We ran binary-encounter-Bethe (BEB) theory on G0W0 levels//ωB97X-D3(BJ) on gaseous SnH3 (name: tin trihydride) (remark: not checked against measurements) and found that its electron-impact ionization rate coefficient (Maxwellian electrons, kT = 2 eV) is 3.8e-16 m³/s, its electron-impact ionization rate coefficient (Maxwellian electrons, kT = 3 eV) is 2.5e-15 m³/s, its electron-impact ionization rate coefficient (Maxwellian electrons, kT = 5 eV) is 1.3e-14 m³/s and its electron-impact ionization rate coefficient (Maxwellian electrons, kT = 10 eV) is 5.5e-14 m³/s.

We ran binary-encounter-Bethe (BEB) theory on G0W0 levels//ωB97X-D3(BJ) on gaseous AlCl2(hfac) (name: dichloro(hexafluoroacetylacetonato)aluminium) (remark: not checked against measurements) and found that its electron-impact ionization rate coefficient (Maxwellian electrons, kT = 2 eV) is 2.4e-16 m³/s, its electron-impact ionization rate coefficient (Maxwellian electrons, kT = 3 eV) is 2.6e-15 m³/s, its electron-impact ionization rate coefficient (Maxwellian electrons, kT = 5 eV) is 2.1e-14 m³/s and its electron-impact ionization rate coefficient (Maxwellian electrons, kT = 10 eV) is 1.4e-13 m³/s.

We ran binary-encounter-Bethe (BEB) theory on G0W0 levels//ωB97X-D3(BJ) on gaseous GeMe2(OMe) (name: methoxodimethylgermanium) (remark: not checked against measurements) and found that its electron-impact ionization rate coefficient (Maxwellian electrons, kT = 2 eV) is 5.3e-16 m³/s, its electron-impact ionization rate coefficient (Maxwellian electrons, kT = 3 eV) is 3.6e-15 m³/s, its electron-impact ionization rate coefficient (Maxwellian electrons, kT = 5 eV) is 2.1e-14 m³/s and its electron-impact ionization rate coefficient (Maxwellian electrons, kT = 10 eV) is 1.1e-13 m³/s.

We ran binary-encounter-Bethe (BEB) theory on G0W0 levels//ωB97X-D3(BJ) on gaseous W(CO)5(NMe3) (name: pentacarbonyl(trimethylamine)tungsten) (remark: not checked against measurements) and found that its electron-impact ionization rate coefficient (Maxwellian electrons, kT = 2 eV) is 1.8e-15 m³/s, its electron-impact ionization rate coefficient (Maxwellian electrons, kT = 3 eV) is 9.4e-15 m³/s, its electron-impact ionization rate coefficient (Maxwellian electrons, kT = 5 eV) is 4.8e-14 m³/s and its electron-impact ionization rate coefficient (Maxwellian electrons, kT = 10 eV) is 2.3e-13 m³/s.

When gaseous Pd(PF3) (name: (trifluorophosphine)palladium) is calculated with binary-encounter-Bethe (BEB) theory on G0W0 levels//ωB97X-D3(BJ) (remark: not checked against measurements), the electron-impact ionization rate coefficient (Maxwellian electrons, kT = 2 eV) is 5.3e-16 m³/s, the electron-impact ionization rate coefficient (Maxwellian electrons, kT = 3 eV) is 3.5e-15 m³/s, the electron-impact ionization rate coefficient (Maxwellian electrons, kT = 5 eV) is 1.9e-14 m³/s and the electron-impact ionization rate coefficient (Maxwellian electrons, kT = 10 eV) is 8.9e-14 m³/s.

We ran binary-encounter-Bethe (BEB) theory on G0W0 levels//ωB97X-D3(BJ) on gaseous HfCl2Br (name: bromodichlorohafnium) (remark: not checked against measurements) and found that its electron-impact ionization rate coefficient (Maxwellian electrons, kT = 2 eV) is 5.2e-16 m³/s, its electron-impact ionization rate coefficient (Maxwellian electrons, kT = 3 eV) is 4e-15 m³/s, its electron-impact ionization rate coefficient (Maxwellian electrons, kT = 5 eV) is 2.5e-14 m³/s and its electron-impact ionization rate coefficient (Maxwellian electrons, kT = 10 eV) is 1.2e-13 m³/s.

We ran binary-encounter-Bethe (BEB) theory on G0W0 levels//ωB97X-D3(BJ) on gaseous IrCp(C2H4)2 (name: (cyclopentadienyl)bis(ethylene)iridium) (remark: not checked against measurements) and found that its electron-impact ionization rate coefficient (Maxwellian electrons, kT = 2 eV) is 1.9e-15 m³/s, its electron-impact ionization rate coefficient (Maxwellian electrons, kT = 3 eV) is 1.1e-14 m³/s, its electron-impact ionization rate coefficient (Maxwellian electrons, kT = 5 eV) is 5.8e-14 m³/s and its electron-impact ionization rate coefficient (Maxwellian electrons, kT = 10 eV) is 2.6e-13 m³/s.

We ran binary-encounter-Bethe (BEB) theory on G0W0 levels//ωB97X-D3(BJ) on gaseous SeH(OtBu) (name: (tert-butoxo)hydridoselenium) (remark: not checked against measurements) and found that its electron-impact ionization rate coefficient (Maxwellian electrons, kT = 2 eV) is 4.9e-16 m³/s, its electron-impact ionization rate coefficient (Maxwellian electrons, kT = 3 eV) is 3.8e-15 m³/s, its electron-impact ionization rate coefficient (Maxwellian electrons, kT = 5 eV) is 2.4e-14 m³/s and its electron-impact ionization rate coefficient (Maxwellian electrons, kT = 10 eV) is 1.3e-13 m³/s.

We ran binary-encounter-Bethe (BEB) theory on Hartree-Fock orbitals with an ωB97M-V threshold on gaseous MoCl4(NH2) (name: amidotetrachloromolybdenum) (remark: not checked against measurements; its ionization threshold is unsure) and found that its electron-impact ionization rate coefficient (Maxwellian electrons, kT = 2 eV) is 2.8e-16 m³/s and its electron-impact ionization rate coefficient (Maxwellian electrons, kT = 3 eV) is 2.8e-15 m³/s.

When gaseous SiH3(NMe2) (name: (dimethylamino)silane) is calculated with binary-encounter-Bethe (BEB) theory on G0W0 levels//ωB97X-D3(BJ) (remark: not checked against measurements), the electron-impact ionization rate coefficient (Maxwellian electrons, kT = 2 eV) is 3.3e-16 m³/s, the electron-impact ionization rate coefficient (Maxwellian electrons, kT = 3 eV) is 2.6e-15 m³/s, the electron-impact ionization rate coefficient (Maxwellian electrons, kT = 5 eV) is 1.7e-14 m³/s and the electron-impact ionization rate coefficient (Maxwellian electrons, kT = 10 eV) is 9e-14 m³/s.

We ran binary-encounter-Bethe (BEB) theory on G0W0 levels//ωB97X-D3(BJ) on gaseous SO2I2 (name: diiododioxosulfur) (remark: not checked against measurements) and found that its electron-impact ionization rate coefficient (Maxwellian electrons, kT = 2 eV) is 4.8e-16 m³/s, its electron-impact ionization rate coefficient (Maxwellian electrons, kT = 3 eV) is 3.9e-15 m³/s, its electron-impact ionization rate coefficient (Maxwellian electrons, kT = 5 eV) is 2.4e-14 m³/s and its electron-impact ionization rate coefficient (Maxwellian electrons, kT = 10 eV) is 1.2e-13 m³/s.

We ran binary-encounter-Bethe (BEB) theory on G0W0 levels//ωB97X-D3(BJ) on gaseous TeEtF (name: ethylfluorotellurium) (remark: not checked against measurements) and found that its electron-impact ionization rate coefficient (Maxwellian electrons, kT = 2 eV) is 5.9e-16 m³/s, its electron-impact ionization rate coefficient (Maxwellian electrons, kT = 3 eV) is 3.6e-15 m³/s, its electron-impact ionization rate coefficient (Maxwellian electrons, kT = 5 eV) is 2e-14 m³/s and its electron-impact ionization rate coefficient (Maxwellian electrons, kT = 10 eV) is 9.1e-14 m³/s.

When gaseous SiMe2Br (name: bromodimethylsilicon) is calculated with binary-encounter-Bethe (BEB) theory on G0W0 levels//ωB97X-D3(BJ) (remark: not checked against measurements), the electron-impact ionization rate coefficient (Maxwellian electrons, kT = 2 eV) is 5.7e-16 m³/s, the electron-impact ionization rate coefficient (Maxwellian electrons, kT = 3 eV) is 4e-15 m³/s, the electron-impact ionization rate coefficient (Maxwellian electrons, kT = 5 eV) is 2.4e-14 m³/s and the electron-impact ionization rate coefficient (Maxwellian electrons, kT = 10 eV) is 1.1e-13 m³/s.

We ran binary-encounter-Bethe (BEB) theory on G0W0 levels//ωB97X-D3(BJ) on gaseous SnH3F (name: fluorotrihydridotin) (remark: not checked against measurements) and found that its electron-impact ionization rate coefficient (Maxwellian electrons, kT = 2 eV) is 6.6e-17 m³/s, its electron-impact ionization rate coefficient (Maxwellian electrons, kT = 3 eV) is 7.5e-16 m³/s, its electron-impact ionization rate coefficient (Maxwellian electrons, kT = 5 eV) is 6.2e-15 m³/s and its electron-impact ionization rate coefficient (Maxwellian electrons, kT = 10 eV) is 3.7e-14 m³/s.

We ran binary-encounter-Bethe (BEB) theory on G0W0 levels//ωB97X-D3(BJ) on gaseous MnCl (name: manganese monochloride) (remark: not checked against measurements) and found that its electron-impact ionization rate coefficient (Maxwellian electrons, kT = 2 eV) is 4.5e-16 m³/s, its electron-impact ionization rate coefficient (Maxwellian electrons, kT = 3 eV) is 2.8e-15 m³/s, its electron-impact ionization rate coefficient (Maxwellian electrons, kT = 5 eV) is 1.5e-14 m³/s and its electron-impact ionization rate coefficient (Maxwellian electrons, kT = 10 eV) is 6.4e-14 m³/s.

When gaseous Ti(NMe2)3(SMe) (name: tris(dimethylamido)(methanethiolato)titanium) is calculated with binary-encounter-Bethe (BEB) theory on Hartree-Fock orbitals with an ωB97M-V threshold (remark: not checked against measurements), the electron-impact ionization rate coefficient (Maxwellian electrons, kT = 2 eV) is 1.2e-15 m³/s, the electron-impact ionization rate coefficient (Maxwellian electrons, kT = 3 eV) is 8.2e-15 m³/s, the electron-impact ionization rate coefficient (Maxwellian electrons, kT = 5 eV) is 4.7e-14 m³/s and the electron-impact ionization rate coefficient (Maxwellian electrons, kT = 10 eV) is 2.3e-13 m³/s.

When gaseous SiF3(acac) (name: (acetylacetonato)trifluorosilane) is calculated with binary-encounter-Bethe (BEB) theory on G0W0 levels//ωB97X-D3(BJ) (remark: not checked against measurements), the electron-impact ionization rate coefficient (Maxwellian electrons, kT = 2 eV) is 1.7e-16 m³/s, the electron-impact ionization rate coefficient (Maxwellian electrons, kT = 3 eV) is 1.9e-15 m³/s, the electron-impact ionization rate coefficient (Maxwellian electrons, kT = 5 eV) is 1.6e-14 m³/s and the electron-impact ionization rate coefficient (Maxwellian electrons, kT = 10 eV) is 1e-13 m³/s.

We ran binary-encounter-Bethe (BEB) theory on G0W0 levels//ωB97X-D3(BJ) on gaseous Co(CO) (name: carbonylcobalt) (remark: not checked against measurements; spin-contaminated) and found that its electron-impact ionization rate coefficient (Maxwellian electrons, kT = 2 eV) is 6.4e-16 m³/s, its electron-impact ionization rate coefficient (Maxwellian electrons, kT = 3 eV) is 3.2e-15 m³/s, its electron-impact ionization rate coefficient (Maxwellian electrons, kT = 5 eV) is 1.4e-14 m³/s and its electron-impact ionization rate coefficient (Maxwellian electrons, kT = 10 eV) is 5.9e-14 m³/s.

When gaseous InMe3(SMe2) (name: (dimethyl sulfide)trimethylindium) is calculated with binary-encounter-Bethe (BEB) theory on G0W0 levels//ωB97X-D3(BJ) (remark: not checked against measurements), the electron-impact ionization rate coefficient (Maxwellian electrons, kT = 2 eV) is 9.1e-16 m³/s, the electron-impact ionization rate coefficient (Maxwellian electrons, kT = 3 eV) is 6.4e-15 m³/s, the electron-impact ionization rate coefficient (Maxwellian electrons, kT = 5 eV) is 3.8e-14 m³/s and the electron-impact ionization rate coefficient (Maxwellian electrons, kT = 10 eV) is 1.9e-13 m³/s.

When gaseous NbF3Cl2 (name: dichlorotrifluoroniobium) is calculated with binary-encounter-Bethe (BEB) theory on Hartree-Fock orbitals with an ωB97M-V threshold (remark: not checked against measurements), the electron-impact ionization rate coefficient (Maxwellian electrons, kT = 2 eV) is 5.9e-17 m³/s and the electron-impact ionization rate coefficient (Maxwellian electrons, kT = 3 eV) is 8.2e-16 m³/s.

We ran binary-encounter-Bethe (BEB) theory on G0W0 levels//ωB97X-D3(BJ) on gaseous Ta(NEtMe)3 (name: tris(ethylmethylamido)tantalum) (remark: not checked against measurements) and found that its electron-impact ionization rate coefficient (Maxwellian electrons, kT = 2 eV) is 6.2e-15 m³/s, its electron-impact ionization rate coefficient (Maxwellian electrons, kT = 3 eV) is 2.3e-14 m³/s, its electron-impact ionization rate coefficient (Maxwellian electrons, kT = 5 eV) is 9.1e-14 m³/s and its electron-impact ionization rate coefficient (Maxwellian electrons, kT = 10 eV) is 3.6e-13 m³/s.

When gaseous InMeBr2 (name: dibromo(methyl)indium) is calculated with binary-encounter-Bethe (BEB) theory on G0W0 levels//ωB97X-D3(BJ) (remark: not checked against measurements), the electron-impact ionization rate coefficient (Maxwellian electrons, kT = 2 eV) is 5.2e-16 m³/s, the electron-impact ionization rate coefficient (Maxwellian electrons, kT = 3 eV) is 4.2e-15 m³/s, the electron-impact ionization rate coefficient (Maxwellian electrons, kT = 5 eV) is 2.6e-14 m³/s and the electron-impact ionization rate coefficient (Maxwellian electrons, kT = 10 eV) is 1.2e-13 m³/s.

We ran binary-encounter-Bethe (BEB) theory on G0W0 levels//ωB97X-D3(BJ) on gaseous NbF4Cl (name: chlorotetrafluoroniobium) (remark: not checked against measurements) and found that its electron-impact ionization rate coefficient (Maxwellian electrons, kT = 2 eV) is 5.1e-17 m³/s, its electron-impact ionization rate coefficient (Maxwellian electrons, kT = 3 eV) is 7.5e-16 m³/s, its electron-impact ionization rate coefficient (Maxwellian electrons, kT = 5 eV) is 7.6e-15 m³/s and its electron-impact ionization rate coefficient (Maxwellian electrons, kT = 10 eV) is 5.5e-14 m³/s.

When gaseous AsMe2(NEtMe) (name: (ethylmethylamino)dimethylarsine) is calculated with binary-encounter-Bethe (BEB) theory on G0W0 levels//ωB97X-D3(BJ) (remark: not checked against measurements), the electron-impact ionization rate coefficient (Maxwellian electrons, kT = 2 eV) is 8.1e-16 m³/s, the electron-impact ionization rate coefficient (Maxwellian electrons, kT = 3 eV) is 5.6e-15 m³/s, the electron-impact ionization rate coefficient (Maxwellian electrons, kT = 5 eV) is 3.3e-14 m³/s and the electron-impact ionization rate coefficient (Maxwellian electrons, kT = 10 eV) is 1.6e-13 m³/s.

When gaseous Ru(CO)4(NH3) (name: amminetetracarbonylruthenium) is calculated with binary-encounter-Bethe (BEB) theory on G0W0 levels//ωB97X-D3(BJ) (remark: not checked against measurements), the electron-impact ionization rate coefficient (Maxwellian electrons, kT = 2 eV) is 1e-15 m³/s, the electron-impact ionization rate coefficient (Maxwellian electrons, kT = 3 eV) is 5.9e-15 m³/s, the electron-impact ionization rate coefficient (Maxwellian electrons, kT = 5 eV) is 3.1e-14 m³/s and the electron-impact ionization rate coefficient (Maxwellian electrons, kT = 10 eV) is 1.5e-13 m³/s.

We ran binary-encounter-Bethe (BEB) theory on G0W0 levels//ωB97X-D3(BJ) on gaseous Hf(NH2)4 (name: tetraamidohafnium) (remark: not checked against measurements) and found that its electron-impact ionization rate coefficient (Maxwellian electrons, kT = 2 eV) is 7.1e-16 m³/s, its electron-impact ionization rate coefficient (Maxwellian electrons, kT = 3 eV) is 4.9e-15 m³/s, its electron-impact ionization rate coefficient (Maxwellian electrons, kT = 5 eV) is 2.8e-14 m³/s and its electron-impact ionization rate coefficient (Maxwellian electrons, kT = 10 eV) is 1.3e-13 m³/s.

When gaseous InMe(CF3) (name: methyl(trifluoromethyl)indium) is calculated with binary-encounter-Bethe (BEB) theory on G0W0 levels//ωB97X-D3(BJ) (remark: not checked against measurements), the electron-impact ionization rate coefficient (Maxwellian electrons, kT = 2 eV) is 3.6e-16 m³/s, the electron-impact ionization rate coefficient (Maxwellian electrons, kT = 3 eV) is 2.4e-15 m³/s, the electron-impact ionization rate coefficient (Maxwellian electrons, kT = 5 eV) is 1.4e-14 m³/s and the electron-impact ionization rate coefficient (Maxwellian electrons, kT = 10 eV) is 7.4e-14 m³/s.

When gaseous MoO2H(iPr-amd) (name: (N,N'-diisopropylacetamidinato)hydridodioxomolybdenum) is calculated with binary-encounter-Bethe (BEB) theory on Hartree-Fock orbitals with an ωB97M-V threshold (remark: not checked against measurements), the electron-impact ionization rate coefficient (Maxwellian electrons, kT = 2 eV) is 4.5e-16 m³/s, the electron-impact ionization rate coefficient (Maxwellian electrons, kT = 3 eV) is 3.9e-15 m³/s, the electron-impact ionization rate coefficient (Maxwellian electrons, kT = 5 eV) is 2.9e-14 m³/s and the electron-impact ionization rate coefficient (Maxwellian electrons, kT = 10 eV) is 1.7e-13 m³/s.

We ran binary-encounter-Bethe (BEB) theory on Hartree-Fock orbitals with an ωB97M-V threshold on gaseous RuH2F (name: fluorodihydridoruthenium) (remark: not checked against measurements; a species has a lower, rearranged form) and found that its electron-impact ionization rate coefficient (Maxwellian electrons, kT = 2 eV) is 1.2e-16 m³/s, its electron-impact ionization rate coefficient (Maxwellian electrons, kT = 3 eV) is 1.1e-15 m³/s, its electron-impact ionization rate coefficient (Maxwellian electrons, kT = 5 eV) is 7.7e-15 m³/s and its electron-impact ionization rate coefficient (Maxwellian electrons, kT = 10 eV) is 4.3e-14 m³/s.

When gaseous BCl2(iPr-amd) (name: dichloro(N,N'-diisopropylacetamidinato)borane) is calculated with binary-encounter-Bethe (BEB) theory on G0W0 levels//ωB97X-D3(BJ) (remark: not checked against measurements), the electron-impact ionization rate coefficient (Maxwellian electrons, kT = 2 eV) is 8.1e-16 m³/s, the electron-impact ionization rate coefficient (Maxwellian electrons, kT = 3 eV) is 6.8e-15 m³/s, the electron-impact ionization rate coefficient (Maxwellian electrons, kT = 5 eV) is 4.6e-14 m³/s and the electron-impact ionization rate coefficient (Maxwellian electrons, kT = 10 eV) is 2.4e-13 m³/s.

When gaseous SO (name: sulfur monoxide) is calculated with binary-encounter-Bethe (BEB) theory on G0W0 levels//ωB97X-D3(BJ) (remark: not checked against measurements), the electron-impact ionization rate coefficient (Maxwellian electrons, kT = 2 eV) is 8.5e-17 m³/s, the electron-impact ionization rate coefficient (Maxwellian electrons, kT = 3 eV) is 7.5e-16 m³/s, the electron-impact ionization rate coefficient (Maxwellian electrons, kT = 5 eV) is 5.3e-15 m³/s and the electron-impact ionization rate coefficient (Maxwellian electrons, kT = 10 eV) is 2.9e-14 m³/s.

We ran binary-encounter-Bethe (BEB) theory on G0W0 levels//ωB97X-D3(BJ) on gaseous ClF3 (name: chlorine trifluoride) (remark: not checked against measurements) and found that its electron-impact ionization rate coefficient (Maxwellian electrons, kT = 2 eV) is 2.4e-17 m³/s, its electron-impact ionization rate coefficient (Maxwellian electrons, kT = 3 eV) is 3.6e-16 m³/s, its electron-impact ionization rate coefficient (Maxwellian electrons, kT = 5 eV) is 3.8e-15 m³/s and its electron-impact ionization rate coefficient (Maxwellian electrons, kT = 10 eV) is 2.9e-14 m³/s.